With r²SCAN on r²SCAN+rVV10 geometries, we obtain for a free-standing (11-20) film of 4 cation layers cut from α (corundum, R-3c) Ga2O3 (indexed on a 5.0 × 5.0 × 13.4 Å cell, bare) (remark: not checked against measurements) a magnitude of the difference between its faces' vacuum levels of 0.00 eV.

With r²SCAN+rVV10, we obtain for a free-standing (100) film of 6 cation layers cut from body-centred tetragonal (P42/mnm) GaN (indexed on a 5.5 × 5.5 × 3.2 Å cell, 2×1 cell, with 4 H2O taken up on each face per 35 Å² cell) (remark: not checked against measurements; sensitive to the arrangement of H) a magnitude of the difference between its faces' vacuum levels of 0.00 eV and a change in ionisation energy from the bare film (from the bulk band edge, mean of both faces) of -1.52 eV.

With PBEsol on r²SCAN+rVV10 geometries, we obtain for a free-standing (011) film of 8 cation layers cut from monoclinic (P21/c) Hf0.5Zr0.5O2 (Hf and Zr in alternate planes, with 3 HF taken up on each face per 38 Å² cell) (remark: not checked against measurements; sensitive to the arrangement of H) a magnitude of the difference between its faces' vacuum levels of 0.06 eV.